DFT results

β-trisilicon tetranitride, Nb substituting for Si (NbSi), defect charge +1, conc. 1E20 cm-3, w/o free-carrier scattering, directional avg. by r2SCAN + T-matrix and Boltzmann transport (remark: this method missed its lab check on dopants that give free carriers; the defect's scattering is probably a little low; may not be converged in the phonon mesh; this method makes the pure crystal's conductivity far too high) -> increase in thermal resistivity at 300 K 8.2 m K/kW